Simulation summary

Ca2Rh intermetallic in I4/mcm | DFT (PBEsol) (remark: without LO-TO splitting) | highest zone-center phonon 217 cm⁻¹
Pt5PdGe2Si in Amm2 | DFT (r2SCAN) (remark: doubtful: the k-mesh, or the interpolation on it, may be too coarse) | density of states within about 0.2 eV of the Fermi level 0.240 states/eV per atom